- bare Si(100)-p(2×2) surface with asymmetric dimers, one impact of a neutral 25 eV Ar atom, incident at 75° from the normal, on a line that passes 1.56 Å from Si at the top and 1.55 Å from Si 0.7 Å below the top, slab at 0 K, depths below the host's highest atom, negative above it: r2SCAN molecular dynamics (remark: one trajectory, not a mean) kinetic energy carried by the projectile 36.7 fs into the trajectory 24.63 eV, kinetic energy carried by the projectile 42.7 fs into the trajectory 23.56 eV, kinetic energy carried by the projectile 52.7 fs into the trajectory 21.10 eV, kinetic energy carried by the projectile 74.8 fs into the trajectory 20.75 eV, kinetic energy carried by the projectile 108.2 fs into the trajectory 19.63 eV, kinetic energy carried by the projectile 141.3 fs into the trajectory 20.07 eV
- reconstructed adsorbate-free β-Si3N4(0001), one impact of a neutral 50 eV Ar atom, incident along the normal, on a line that passes 1.78 Å from N 0.8 Å below the top and 0.46 Å from Si 1.9 Å below the top, slab at 0 K, depths below the host's highest atom, negative above it: r2SCAN molecular dynamics (remark: one trajectory, not a mean) kinetic energy carried by the projectile 26.7 fs into the trajectory 5.66 eV, kinetic energy carried by the projectile 40.5 fs into the trajectory 3.70 eV, kinetic energy carried by the projectile 87.9 fs into the trajectory 1.78 eV, kinetic energy carried by the projectile 126 fs into the trajectory 2.80 eV, kinetic energy carried by the projectile 142.7 fs into the trajectory 2.90 eV, kinetic energy carried by the projectile 176.4 fs into the trajectory 2.85 eV
- fluorinated monoclinic HfO2(-111) at a coverage of 18.3 F nm⁻², one impact of a neutral 25 eV He atom, incident along the normal, on a line that passes 1.14 Å from F 1.0 Å above the top and 1.30 Å from Hf 0.5 Å below the top, slab at 0 K, depths below the host's highest atom, negative above it: r2SCAN molecular dynamics (remark: the total energy wasn't well conserved; one trajectory, not a mean) kinetic energy carried by the projectile 12.3 fs into the trajectory 19.47 eV, kinetic energy carried by the projectile 14.4 fs into the trajectory 19.34 eV, kinetic energy carried by the projectile 34.6 fs into the trajectory 4.48 eV, kinetic energy carried by the projectile 43.3 fs into the trajectory 8.89 eV, kinetic energy carried by the projectile 107.4 fs into the trajectory 1.86 eV, kinetic energy carried by the projectile 182.8 fs into the trajectory 1.09 eV
- pristine Mo(110), one impact of a neutral 50 eV Ar atom, incident along the normal, on a line that passes 0.87 Å from Mo at the top and 0.84 Å from Mo 2.1 Å below the top, slab at 0 K, depths below the host's highest atom, negative above it: r2SCAN molecular dynamics (remark: one trajectory, not a mean) kinetic energy carried by the projectile 24.2 fs into the trajectory 17.70 eV, kinetic energy carried by the projectile 30.9 fs into the trajectory 16.60 eV, kinetic energy carried by the projectile 55.4 fs into the trajectory 6.97 eV, kinetic energy carried by the projectile 66.4 fs into the trajectory 7.68 eV, kinetic energy carried by the projectile 77 fs into the trajectory 7.88 eV, kinetic energy carried by the projectile 98 fs into the trajectory 7.92 eV